First-principles data

cluster of 4 Zn atoms on a MoS2 monolayer, lowest-lying isomer found, unreacted with the support / HSE06+D3(BJ)//r2SCAN+rVV10 (remark: the same calculation in r2SCAN+rVV10 missed its lab check) / energy released per atom when isolated adatoms aggregate into the cluster (positive if exothermic) 0.08 eV / cluster binding energy per atom with respect to atoms in vacuum (> 0 if bound) 0.49 eV / energy to split into supported clusters of 2 and 2 atoms 0.52 eV
Zn_4/GaAs(110) (clean surface), lowest-lying isomer found, unreacted with the support / r2SCAN+rVV10 (remark: this method missed its lab check; the flat form isn't level) / energy released per atom when isolated adatoms aggregate into the cluster (positive if exothermic) 0.02 eV / energy per atom above the bulk-metal reference 0.64 eV / cluster binding energy per atom with respect to atoms in vacuum (> 0 if bound) 1.04 eV / energy to split into supported clusters of 2 and 2 atoms 0.32 eV
Nb_3 cluster on the clean m-HfO2(-111) surface, lowest-lying isomer found, unreacted with the support / PBEsol (remark: the same calculation in r2SCAN+rVV10 missed its lab check; rests on an intact structure that is metastable against reacting with the surface) / energy released per atom when isolated adatoms aggregate into the cluster (positive if exothermic) 2.26 eV / energy cost of splitting off one atom as an isolated adatom 3.55 eV
Ni ad-cluster of 2 atoms on Si(111) with full H termination, one H to each top Si atom, lowest-energy configuration found, surface reaction allowed / PBEsol (remark: the same calculation in r2SCAN+rVV10 missed its lab check; an atom lies within the surface; the lowest form lies wholly beneath the top layer; includes the cost of raising sunken adatoms to the surface; it reacts with the surface, and a lower structure may well be missing) / energy released per atom when isolated adatoms aggregate into the cluster (positive if exothermic) 0.07 eV